hexagonal lanthana (P-3m1), Cu-on-La substitution, charge +1, spin 1/2, about C1 symmetry, nucleus: Cu with 4 O at 1.84 to 1.88 Å and 2 La at 3.21 Å, part of the defect, 3.65 Å from the atom with the most spin | r2SCAN on HSE06 geometries (remark: transition-metal guests' couplings missed their lab check; a lower, rearranged state exists) | isotropic ⁶³Cu hyperfine coupling a: -1.24 MHz | axial ⁶³Cu hyperfine coupling b (A∥ = a + 2b): 1.42 MHz